Simulation summary

Within r2SCAN, the (001) surface of ZrNb13N in P4/mmm is found to have a surface formation energy of 2.12 J/m2.